We ran BEEF-vdW on TiCo [Pm-3m] and found that its atomic volume is 13.3 A^3/atom. When iron platinum nickel silicide (FePtNi2Si5) [#44] is calculated with N12, the heat of formation is -0.44 eV/atom. We ran DD-RSH-CAM on α-CO (-3.6% axial strain along [001] at fixed cross-section) (remark: doubtful: the cells may differ in a second way, such as a distortion that only some of them made, so their differences needn't come from the stated change) and found that its calculated smallest direct gap is 12.62 eV. When C34H20F4O2 [#2] (at 1.5 GPa) is calculated with HISS (remark: doubtful), the hole conductivity effective mass (directional harmonic mean) is 1.683 m_e. When Co5AgAl6 intermetallic [#65] is calculated with PBEsol+DMFT, the long-time d-shell moment in the paramagnet (maximum over sites) is 0.338 μB, the largest instantaneous d-electron local moment is 1.360 μB and the ratio of the quasiparticle effective mass to the band mass is 1.625. When Ga2Al4P5As [#156] is calculated with GW (G0W0 from HSE06), the calculated band gap is 2.29 eV. We ran PBEsol on MgNi2Ga intermetallic [#225] and found that its K_0 is 138 GPa. When W2Ga3 intermetallic [#2] is calculated with r2SCAN-L, the heat of formation is 0.18 eV/atom.